DFT (LDA) gives neutral antisite tellurium on the germanium sublattice in alpha-GeTe (32-atom cell, Ge-rich) (remark: doubtful: it includes the strain energy of another functional's geometry) a defect formation enthalpy ΔHf of 1.21 eV.

DFT-PBEsol gives the (010) facet of monoclinic NaAgH2F4 (space group C2/m) (5.3 Å film) a computed band gap of 2.85 eV.